First-principles data

formula & symmetry & functional & average Bader volume per Sr atom [Å^3] & average Bader volume per Au atom [Å^3] & average Bader volume per Zn atom [Å^3] & average Bader volume per Ge atom [Å^3] \\
\hline
Au$_{3}$Ge$_{4}$Sr$_{2}$Zn & #115 & r²SCAN & 18.7 & 25.7 & 16.4 & 20.1 \\